Computed values

crystal	space group	case	theory	remark	result
amorphous phase of Y₂Si₂O₇	-	reaction Si-O + H2O → Si-OH + H-O of one molecule with one Si-O bond, at one 1.62 Å bond picked for a low transition state, with the attacked Si bonded to 4 O, and the leaving O to 1 Si and 2 Y at angles of 94° and 126° to the bond	r2SCAN+rVV10	this method missed its lab check on reaction energies; a learned potential made the glass; other bonds change too; the search is unsure in glasses with a metal; the attacked bond doesn't fully break	ΔE_r with respect to the isolated gas molecule and the empty glass host (exothermic if < 0) 0.12 eV
monoclinic HfO₂	P2₁/c, monoclinic	substitutional S on the O site paired with the H interstitial (S_O–Hᵢ), charge -1, on the O site with 3 Hf at 2.04 to 2.14 Å	r2SCAN meta-GGA	such values missed their lab check, which had only other elements; the frozen core may make Hf's shifts 10 to 20% too large	initial-state chemical shift of the hafnium 4f binding energy for one atom 1.8 Å from the centre of the defect, referenced to the perfect lattice -0.73 eV; initial-state chemical shift of the hafnium 4f binding energy for one atom 2.0 Å from the centre of the defect, referenced to the perfect lattice -0.01 eV; initial-state chemical shift of the hafnium 4f binding energy for one atom 2.8 Å from the centre of the defect, referenced to the perfect lattice -0.19 eV; initial-state chemical shift of the hafnium 4f binding energy for one atom 3.7 Å from the centre of the defect, referenced to the perfect lattice -0.14 eV